DFT results

monoclinic HfO2 (space group P21/c), S on O's site next to interstitial Cu, charge 0, spin 1/2, on the O site with 3 Hf at a mean 2.08 Å, about C1 symmetry, nucleus: Cu with 2 O at 1.98 to 2.31 Å, 1 S at 2.20 Å and 4 Hf at 2.65 to 2.84 Å, part of the defect and with the most spin
functional: DD-PBE0 on HSE06 geometries
remark: not checked against measurements; this charge is never the stable one
quadrupole coupling eQVzz/h of ⁶³Cu: -42.2 MHz